DFT results

N on Si's site near the interface of SiO2 on Si(001) (model 3), depth in a-SiO₂ = 0.8 Å, relative to interface 1 by HSE06 (remark: one site in one model; shallow levels aren't counted; includes a wider rearrangement of the stack; its rebonding leaves an atom further out short of a bond) => equilibrium charge state at E_F = E_VBM of Si 1 e, charge state of lowest formation energy at the Si conduction band minimum -1 e
S replacing Si near the interface of Si₄O₅N₂ on Si(001), distance from interface 1 into the Si: 2.9 Å by r2SCAN (remark: one site in one model; shallow levels aren't counted) => equilibrium charge state at E_F = E_VBM of Si 2 e, charge state of lowest formation energy at the Si conduction band minimum 0.00 e
P on Si's site with added H near the interface of HfO2/SiO2 on Si(001), 7.2 Å deep in Si, interface 1, top SiO₂/Si(001) interface by HSE06 (remark: one site in one model; shallow levels aren't counted; the passivant doesn't stay bonded at the defect) => equilibrium charge state at E_F = E_VBM of Si 2 e, charge state of lowest formation energy at the Si conduction band minimum 0.00 e